{"compound": "monoclinic InZnCsP2", "space_group": "C2/m, No. 12", "method": "HSE06 hybrid DFT", "minimum nearest-neighbour distance [Å]": 2.467}
{"compound": "orthorhombic CZGSe", "space_group": "Fmm2, No. 42", "method": "r2SCAN meta-GGA", "strong-absorption onset (α = 10 μm⁻¹) [eV]": 1.246, "R(589 nm) [%]": 24.27, "RI at 589 nm": 2.725, "extinction coefficient k at 589 nm": 0.720, "RI at 193 nm": 2.368, "extinction coefficient k at 193 nm": 1.700}
{"compound": "orthorhombic Hg2CdSe2Te (100)", "space_group": "Cmc21, No. 36", "system": "slab thickness = 6.6 Å", "method": "vdW-DF2", "conduction band minimum below the vacuum level [eV]": 4.6}
{"compound": "tetragonal CuYbAs2 (100)", "space_group": "P4/nmm, No. 129", "system": "slab thickness = 9.7 Å", "method": "r2SCAN meta-GGA", "mean nearest-neighbor separation [Å]": 2.592, "film thickness measured between the outermost atomic centers [Å]": 8.211, "minimum nearest-neighbour distance [Å]": 2.281}
{"compound": "cubic NiInSb (110)", "space_group": "F-43m, No. 216", "system": "slab thickness = 10.9 Å", "method": "HSE06 hybrid DFT", "computed E_gap [eV]": 0.0}
{"compound": "InGaSe2", "space_group": "Pmma", "system": "sheet, 2 layers", "method": "r2SCAN+D4", "conduction band minimum below the vacuum level [eV]": 4.2}
{"compound": "Cu3SbSe4", "space_group": "Pmn21", "method": "r2SCAN meta-GGA", "density of electronic states g(E) within roughly 0.4 eV on either side of the Fermi level [states/eV per atom]": 0.329}
{"compound": "L21 AlFe2Ti (110)", "system": "slab thickness = 6.1 Å", "method": "EAM (force field)", "E_surf [J/m^2]": 1.5}
{"compound": "monoclinic GaAg6Au5", "space_group": "C2/m, No. 12", "system": "neutral vacant gold site (Va_Au) (next to 6 Ag and 6 Au), pure-element reservoirs, 36-atom supercell", "method": "SOGGA", "remark": "doubtful: it includes the strain energy of another functional's geometry", "formation energy E_f [eV]": 1.3}
{"compound": "tetragonal Al8CuCoRu6", "space_group": "P4/mmm, No. 123", "system": "neutral vacant ruthenium site (Va_Ru) (site 1 of 4), pure-element reservoirs, 32-atom supercell", "method": "DFT-LDA", "remark": "doubtful: it includes the strain energy of another functional's geometry", "formation energy E_f [eV]": 1.4}
{"compound": "trigonal SnHf2SSe5", "space_group": "P3m1, No. 156", "system": "zirconium replacing tin (Zr_Sn), substitution level 1/4", "method": "PET-OMat-S+D3(BJ) (machine-learned potential)", "ΔE_sub [eV]": -2.4}
{"compound": "Ag2CuSbS4", "space_group": "I-42m", "system": "P substituting for S, 1 in 16", "method": "DFT-LDA", "remark": "doubtful: it includes the strain energy of another functional's geometry", "ΔE_sub [eV]": 1.0}